Calculated properties

At the derived from AMSET without the carriers' screening of phonons (r2SCAN's bands fitted to HSE06's, with spin-orbit coupling), and from the phonons' Boltzmann equation (r2SCAN+rVV10) level, chalcopyrite AlCuTe$_2$ shows an n-type zT_max at 600 K with κ$_{lat}$ extrapolated from 300 K of 0.514.
At the derived from AMSET without the carriers' screening of phonons (r2SCAN's bands fitted to HSE06's, with spin-orbit coupling), and from the phonons' Boltzmann equation (r2SCAN+rVV10) level, CuBiTe$_2$ in Pnma, No. 62 shows an n-type zT_max at 600 K with κ$_{lat}$ extrapolated from 300 K of 1.48.
At the derived from AMSET without the carriers' screening of phonons (r2SCAN's bands fitted to HSE06's, with spin-orbit coupling), and from the phonons' Boltzmann equation (r2SCAN) level, SnMgCu$_2$S$_4$ in P$\bar{4}$2m, No. 111 shows an n-type zT_max at 600 K with κ$_{lat}$ extrapolated from 300 K of 0.254.
At the derived from AMSET without the carriers' screening of phonons (r2SCAN's bands fitted to HSE06's, with spin-orbit coupling), and from the phonons' Boltzmann equation (r2SCAN) level, InZnPS in R3m, No. 160 shows an n-type zT_max at 600 K with κ$_{lat}$ extrapolated from 300 K of 0.0483.
According to derived from AMSET without the carriers' screening of phonons (r2SCAN's bands fitted to HSE06's, with spin-orbit coupling), and from the phonons' Boltzmann equation (r2SCAN), tetragonal ZnP$_2$ has an n-type zT_max at 600 K with κ$_{lat}$ extrapolated from 300 K of 0.144.
At the derived from AMSET without the carriers' screening of phonons (r2SCAN's bands fitted to HSE06's, with spin-orbit coupling), and from the phonons' Boltzmann equation (r2SCAN+rVV10) level, chalcopyrite MgSiAs$_2$ shows an n-type zT_max at 600 K with κ$_{lat}$ extrapolated from 300 K of 0.073.
According to derived from AMSET without the carriers' screening of phonons (r2SCAN's bands fitted to HSE06's, with spin-orbit coupling), and from the phonons' Boltzmann equation (r2SCAN), SnCa$_3$Se$_4$ in P4/mmm, No. 123 has an n-type zT_max at 600 K with κ$_{lat}$ extrapolated from 300 K of 0.227.
At the derived from AMSET without the carriers' screening of phonons (r2SCAN's bands fitted to HSE06's, with spin-orbit coupling), and from the phonons' Boltzmann equation (r2SCAN) level, AlGaAg$_2$S$_4$ in I$\bar{4}$, No. 82 shows an n-type zT_max at 600 K with κ$_{lat}$ extrapolated from 300 K of 0.4107.
At the derived from AMSET without the carriers' screening of phonons (r2SCAN's bands fitted to HSE06's, with spin-orbit coupling), and from the phonons' Boltzmann equation (r2SCAN+rVV10) level, ZnMg$_3$Te$_4$ in I$\bar{4}$2m, No. 121 (temperature: 300) shows an n-type zT_max at 600 K with κ$_{lat}$ extrapolated from 300 K of 0.047.
At the derived from AMSET without the carriers' screening of phonons (r2SCAN's bands fitted to HSE06's, with spin-orbit coupling), and from the phonons' Boltzmann equation (r2SCAN) level, GaInAg$_2$S$_4$ in I$\bar{4}$, No. 82 shows an n-type zT_max at 600 K with κ$_{lat}$ extrapolated from 300 K of 0.474.
According to derived from AMSET without the carriers' screening of phonons (r2SCAN's bands fitted to HSE06's, with spin-orbit coupling), and from the phonons' Boltzmann equation (r2SCAN), Al2CO in R-3m has an n-type zT_max at 600 K with κ$_{lat}$ extrapolated from 300 K of 0.0224.
At the derived from AMSET without the carriers' screening of phonons (r2SCAN's bands fitted to HSE06's, with spin-orbit coupling), and from the phonons' Boltzmann equation (r2SCAN+rVV10) level, chalcopyrite ZnSiAs$_2$ shows an n-type zT_max at 600 K with κ$_{lat}$ extrapolated from 300 K of 0.31.
According to derived from AMSET without the carriers' screening of phonons (r2SCAN's bands fitted to HSE06's, with spin-orbit coupling), and from the phonons' Boltzmann equation (r2SCAN+rVV10), cinnabar (HgS) in P3$_2$21, No. 154 has an n-type zT_max at 600 K with κ$_{lat}$ extrapolated from 300 K of 0.388.
According to derived from AMSET without the carriers' screening of phonons (r2SCAN's bands fitted to HSE06's, with spin-orbit coupling), and from the phonons' Boltzmann equation (r2SCAN), half-Heusler GaLiSi has an n-type zT_max at 600 K with κ$_{lat}$ extrapolated from 300 K of 0.658.
According to derived from AMSET without the carriers' screening of phonons (r2SCAN's bands fitted to HSE06's, with spin-orbit coupling), and from the phonons' Boltzmann equation (r2SCAN+rVV10), ZnMg$_2$S$_3$ in Cc, No. 9 has an n-type zT_max at 600 K with κ$_{lat}$ extrapolated from 300 K of 0.029.
At the derived from AMSET without the carriers' screening of phonons (r2SCAN's bands fitted to HSE06's, with spin-orbit coupling), and from the phonons' Boltzmann equation (r2SCAN+rVV10) level, HgMg$_2$Te$_3$ in Imm2, No. 44 (temperature: 300) shows an n-type zT_max at 600 K with κ$_{lat}$ extrapolated from 300 K of 0.216.
According to derived from AMSET without the carriers' screening of phonons (r2SCAN's bands fitted to HSE06's, with spin-orbit coupling), and from the phonons' Boltzmann equation (r2SCAN+rVV10), ZnCd$_4$Se$_5$ in R3m, No. 160 has an n-type zT_max at 600 K with κ$_{lat}$ extrapolated from 300 K of 0.133.
At the derived from AMSET without the carriers' screening of phonons (r2SCAN's bands fitted to HSE06's, with spin-orbit coupling), and from the phonons' Boltzmann equation (r2SCAN+rVV10) level, CuLaBaTe$_3$ in Pnma, No. 62 shows an n-type zT_max at 600 K with κ$_{lat}$ extrapolated from 300 K of 0.294.
At the derived from AMSET without the carriers' screening of phonons (r2SCAN's bands fitted to HSE06's, with spin-orbit coupling), and from the phonons' Boltzmann equation (r2SCAN) level, BeGeAsP in Cc, No. 9 shows an n-type zT_max at 600 K with κ$_{lat}$ extrapolated from 300 K of 0.084.
According to derived from AMSET without the carriers' screening of phonons (r2SCAN's bands fitted to HSE06's, with spin-orbit coupling), and from the phonons' Boltzmann equation (r2SCAN+U), Cu$_2$Sr$_4$O$_7$ in P2$_1$/c, No. 14 has an n-type zT_max at 600 K with κ$_{lat}$ extrapolated from 300 K of 0.0325.
According to derived from AMSET without the carriers' screening of phonons (r2SCAN's bands fitted to HSE06's, with spin-orbit coupling), and from the phonons' Boltzmann equation (r2SCAN+rVV10), AgYTe$_2$ in P$\bar{4}$2$_1$m, No. 113 has an n-type zT_max at 600 K with κ$_{lat}$ extrapolated from 300 K of 0.83.
According to derived from AMSET without the carriers' screening of phonons (r2SCAN's bands fitted to HSE06's, with spin-orbit coupling), and from the phonons' Boltzmann equation (r2SCAN+rVV10), AlHgSbTe in R3m, No. 160 has an n-type zT_max at 600 K with κ$_{lat}$ extrapolated from 300 K of 0.361.
At the derived from AMSET without the carriers' screening of phonons (r2SCAN's bands fitted to HSE06's, with spin-orbit coupling), and from the phonons' Boltzmann equation (r2SCAN) level, Hf2ZrN4 in C2/m (temperature: 300) shows an n-type zT_max at 600 K with κ$_{lat}$ extrapolated from 300 K of 0.063.
At the derived from AMSET without the carriers' screening of phonons (r2SCAN's bands fitted to HSE06's, with spin-orbit coupling), and from the phonons' Boltzmann equation (r2SCAN) level, AlSr$_2$BaO$_4$F in I4/mcm, No. 140 shows an n-type zT_max at 600 K with κ$_{lat}$ extrapolated from 300 K of 0.107.